Computed values

With r²SCAN, we obtain for hexagonal Sc6PdSi2 (space group P-62m) a per-atom electron population of the occupied Sc(3d) states of 1.8, a scandium 3d band centre (filled states only, Fermi level at zero) of -1.46 eV, a per-atom electron population of the occupied Pd(4d) states of 9.2, a palladium 4d band centre (filled states only, Fermi level at zero) of -3.83 eV, a per-atom electron population of the occupied Si(3p) states of 3.5 and a silicon 3p band centre (filled states only, Fermi level at zero) of -2.22 eV.
Calculations on orthorhombic La2AgSnSe5 (space group Cmc21) with r2SCAN+rVV10 yield a per-atom electron population of the occupied Ag(4d) states of 9.7, a silver 4d band centre (filled states only, Fermi level at zero) of -4.19 eV, a per-atom electron population of the occupied La(5d) states of 1.8, a per-atom electron population of the occupied La(4f) states of 0.2, a lanthanum 4f band centre (filled states only, Fermi level at zero) of -2.03 eV and a per-atom electron population of the occupied Sn(5s) states of 1.6.
Calculations on C17H20F2N4O3S (space group P1) with r2SCAN+rVV10 yield a per-atom electron population of the occupied C(2p) states of 2.7, a normalized first moment of the occupied C 2p projected density of states about the VBM of -5.72 eV, a per-atom electron population of the occupied H(1s) states of 0.7, a normalized first moment of the occupied H 1s projected density of states about the VBM of -6.13 eV, a per-atom electron population of the occupied O(2p) states of 4.6 and a normalized first moment of the occupied O 2p projected density of states about the VBM of -4.58 eV.
Calculations on hexagonal Rb4P2O7 (space group P63/mmc) with r²SCAN yield a per-atom electron population of the occupied Rb(4p) states of 6.0, a normalized first moment of the occupied Rb 4p projected density of states about the VBM of -9.20 eV, a per-atom electron population of the occupied P(3p) states of 1.1, a normalized first moment of the occupied P 3p projected density of states about the VBM of -4.74 eV, a per-atom electron population of the occupied O(2p) states of 5.1 and a normalized first moment of the occupied O 2p projected density of states about the VBM of -2.28 eV.
With r2SCAN+rVV10, we obtain for monoclinic Ba4Pd (space group P2/m) a per-atom electron population of the occupied Ba(5p) states of 6.0, a barium 5p band centre (filled states only, Fermi level at zero) of -14.51 eV, a per-atom electron population of the occupied Pd(4d) states of 9.7 and a palladium 4d band centre (filled states only, Fermi level at zero) of -3.10 eV.
With r²SCAN, we obtain for La2SiBC (space group P21/m) a per-atom electron population of the occupied B(2p) states of 2.4, a boron 2p band centre (filled states only, Fermi level at zero) of -4.26 eV, a per-atom electron population of the occupied C(2p) states of 3.2 and a carbon 2p band centre (filled states only, Fermi level at zero) of -2.71 eV.
Calculations on trigonal SrLa3Pd8 (space group P3m1) with r²SCAN yield a per-atom electron population of the occupied La(5d) states of 2.1, a lanthanum 5d band centre (filled states only, Fermi level at zero) of -2.68 eV, a per-atom electron population of the occupied La(4f) states of 0.2, a lanthanum 4f band centre (filled states only, Fermi level at zero) of -2.38 eV, a per-atom electron population of the occupied Pd(4d) states of 9.3 and a palladium 4d band centre (filled states only, Fermi level at zero) of -2.99 eV.
With r2SCAN+rVV10, we obtain for Cs2Sr3Cl8 (space group C2/m) a per-atom electron population of the occupied Cs(5p) states of 6.0, a normalized first moment of the occupied Cs 5p projected density of states about the VBM of -5.55 eV, a per-atom electron population of the occupied Cl(3p) states of 5.8 and a normalized first moment of the occupied Cl 3p projected density of states about the VBM of -0.69 eV.
Calculations on monoclinic Sc2Ni6Ga (space group C2/m) with r²SCAN yield a per-atom electron population of the occupied Ga(4p) states of 2.7 and a gallium 4p band centre (filled states only, Fermi level at zero) of -3.60 eV.
With r²SCAN, we obtain for hexagonal Ba3Sc2TeO9 (space group P63mc) a per-atom electron population of the occupied Ba(5p) states of 5.9, a normalized first moment of the occupied Ba 5p projected density of states about the VBM of -10.70 eV, a per-atom electron population of the occupied Sc(3d) states of 1.3, a normalized first moment of the occupied Sc 3d projected density of states about the VBM of -2.07 eV, a per-atom electron population of the occupied Te(5s) states of 0.7 and a normalized first moment of the occupied Te 5s projected density of states about the VBM of -9.02 eV.
With r2SCAN+rVV10, we obtain for orthorhombic La6SiP4 (space group Cmcm) a per-atom electron population of the occupied La(5d) states of 2.0, a per-atom electron population of the occupied La(4f) states of 0.1, a lanthanum 4f band centre (filled states only, Fermi level at zero) of -1.86 eV, a per-atom electron population of the occupied Si(3p) states of 3.1, a silicon 3p band centre (filled states only, Fermi level at zero) of -1.26 eV and a per-atom electron population of the occupied P(3p) states of 3.8.
Calculations on orthorhombic La6ZnGe2 (space group Immm) with r²SCAN yield a per-atom electron population of the occupied Ge(4s) states of 1.3, a germanium 4s band centre (filled states only, Fermi level at zero) of -8.05 eV, a per-atom electron population of the occupied Ge(4p) states of 2.9 and a germanium 4p band centre (filled states only, Fermi level at zero) of -2.00 eV.